Within HSE, Pb2S3Sn (Immm) is found to have a volume of 25.9 Å³ per atom.
AlAs4BIn2 (Amm2) (at a pressure of 1 GPa) was studied in r²SCAN, where its volume equals 22.7 Å³ per atom.
Within HSE06+D3(BJ), BiIn3S2Te4 (R3m) is found to have a volume of 27.4 Å³ per atom.
Within PET-OMat-S (machine-learned potential), CuBi2CrO6 (C2/m) (remark: doubtful: it relaxed to a cell whose proportions differ from the given one's by over 8%) is found to have a volume of 12.9 Å³ per atom.
ordered FrAuSe0.75S0.25 (Imm2) was studied in r²SCAN, where its volume equals 38.0 Å³ per atom.
Within DFT-LDA, Al7Ti (Fm-3m) is found to have a volume of 15.5 Å³ per atom.
Cu2Te3Zr (C2/m) (at a pressure of 4 GPa) was studied in HSEsol, where its volume equals 22.8 Å³ per atom.
Within GGA-PBEsol, CoMnRhTa (I-4m2) is found to have a volume of 13.0 Å³ per atom.
Within rev-vdW-DF2, SnTe5Zn4 (R-3m) is found to have a volume of 25.9 Å³ per atom.
Within PET-OMAD-S (machine-learned potential), NaGaSiO4 (I-4) is found to have a volume of 13.6 Å³ per atom.
Hf4HgPd (P4/mmm) was studied in BLYP, where its volume equals 21.6 Å³ per atom.
Within GGA-PBEsol, Sc2MoZn (P4/mmm) is found to have a volume of 17.8 Å³ per atom.